indium zinc oxide (amorphous, 1 In per 2 Zn), O atom (bonded to 2 In and 1 Zn; to 2 In and 2 Zn without the defect; 3.26 Å from the defect) at an O vacancy holding one H (charge -1; as H on metal; the missing O was bonded to 3 In and 2 Zn; nearest metals In at 1.8 Å, Zn at 2.1 Å, In at 2.3 Å, In at 2.8 Å and Zn at 2.9 Å) by DFT-r2SCAN (remark: not checked against measurements; a learned potential made the glass; it may ionize in a larger cell; metals trap two of the electrons, and in HSE06 such forms are almost never as stable as charge +1; without the cell's charged background, about 0.2 eV higher per unit of positive charge; with the core hole its sign may differ) => O 1s binding energy shift in the initial-state approximation, relative to the O mean in the pristine film -0.27 eV, O 1s binding energy shift in the initial-state approximation, relative to the same atom without the defect -0.18 eV
amorphous In-Zn oxide (In:Zn = 2:1), O atom (bonded to 2 In and 1 Zn; 3.54 Å from the defect) at interstitial H (charge -1; as a hydroxyl; nearest metals Zn at 2.4 Å, In at 2.8 Å, In at 2.9 Å, In at 3.0 Å and In at 3.1 Å) by DFT-r2SCAN (remark: not checked against measurements; a learned potential made the glass; metals trap two of the electrons, and in HSE06 such forms are almost never as stable as charge +1; without the cell's charged background, about 0.2 eV higher per unit of positive charge; with the core hole its sign may differ) => O 1s binding energy shift in the initial-state approximation, relative to the O mean in the pristine film -0.65 eV, O 1s binding energy shift in the initial-state approximation, relative to the same atom without the defect 0.32 eV
indium gallium oxide (amorphous, 1 In per 2 Ga), O atom (bonded to 3 Ga; 3.19 Å from the defect) at interstitial H (charge +1; as a hydroxyl; nearest metals Ga at 2.2 Å, Ga at 2.4 Å, Ga at 2.5 Å, In at 2.9 Å and Ga at 3.3 Å) by DFT-r2SCAN (remark: not checked against measurements; a learned potential made the glass; without the cell's charged background, about 0.2 eV higher per unit of positive charge; with the core hole its sign may differ) => O 1s binding energy shift in the initial-state approximation, relative to the O mean in the pristine film 0.08 eV, O 1s binding energy shift in the initial-state approximation, relative to the same atom without the defect -0.14 eV
Ga2O3 with an amorphous structure, O atom (bonded to 3 Ga; 2.71 Å from the defect) at an O vacancy with one H 3.0 Å away (charge -1; as H on metal; the missing O was bonded to 3 Ga; the metals nearest to the vacant site are Ga at 1.0 Å, Ga at 1.8 Å, Ga at 2.5 Å, Ga at 3.0 Å and Ga at 3.2 Å) by DFT-r2SCAN (remark: not checked against measurements; a learned potential made the glass; metals trap two of the electrons; includes a lasting rearrangement of the glass; without the cell's charged background, about 0.2 eV higher per unit of positive charge; with the core hole its sign may differ) => O 1s binding energy shift in the initial-state approximation, relative to the O mean in the pristine film 0.41 eV, O 1s binding energy shift in the initial-state approximation, relative to the same atom without the defect -0.39 eV
amorphous Ga-Zn oxide (Ga:Zn = 1:2), O atom (neighbours Zn at 1.91 Å (which has 4 O), Ga at 1.95 Å (5 O), Zn at 2.01 Å (4 O), Zn at 2.02 Å (5 O)), defect-free, quenched sample 4 by DFT-r2SCAN (remark: not checked against measurements; a learned potential made the glass) => O 1s binding energy shift in the initial-state approximation, relative to the O mean in the pristine film -0.46 eV
amorphous In-Ga oxide (In:Ga = 3:1), O atom (bonded to 3 In and 1 Ga; 2.67 Å from the defect) at an O vacancy with one H 3.6 Å away (charge -1; as H on metal; the missing O was bonded to 3 In and 1 Ga; the metals nearest to the vacant site are Ga at 1.3 Å, In at 1.7 Å, In at 2.6 Å, In at 2.6 Å and In at 3.7 Å) by DFT-r2SCAN (remark: not checked against measurements; a learned potential made the glass; metals trap two of the electrons, and in HSE06 such forms are almost never as stable as charge +1; without the cell's charged background, about 0.2 eV higher per unit of positive charge; with the core hole its sign may differ) => O 1s binding energy shift in the initial-state approximation, relative to the O mean in the pristine film 0.27 eV, O 1s binding energy shift in the initial-state approximation, relative to the same atom without the defect 0.07 eV
amorphous indium gallium zinc oxide with an atomic ratio of In:Ga:Zn = 2:1:2, O atom (bonded to 2 In, 1 Ga and 1 Zn; 2.98 Å from the defect) at interstitial H (charge -1; as H on metal; nearest metals Zn at 1.7 Å, Zn at 1.8 Å, In at 3.0 Å, Ga at 3.0 Å and In at 3.2 Å) by DFT-r2SCAN (remark: not checked against measurements; a learned potential made the glass; usually not the lowest form at this charge; without the cell's charged background, about 0.2 eV higher per unit of positive charge; with the core hole its sign may differ) => O 1s binding energy shift in the initial-state approximation, relative to the O mean in the pristine film -0.15 eV, O 1s binding energy shift in the initial-state approximation, relative to the same atom without the defect 0.04 eV
amorphous indium gallium zinc oxide with an atomic ratio of In:Ga:Zn = 1:1:2, O atom (bonded to 1 Ga and 3 Zn; 2.51 Å from the defect) at interstitial H (charge -1; as H on metal; nearest metals Ga at 1.6 Å, In at 2.2 Å, Zn at 2.6 Å, Zn at 2.7 Å and Ga at 3.6 Å) by DFT-r2SCAN (remark: not checked against measurements; a learned potential made the glass; usually not the lowest form at this charge; includes a lasting rearrangement of the glass; without the cell's charged background, about 0.2 eV higher per unit of positive charge; with the core hole its sign may differ) => O 1s binding energy shift in the initial-state approximation, relative to the O mean in the pristine film 0.14 eV, O 1s binding energy shift in the initial-state approximation, relative to the same atom without the defect -0.43 eV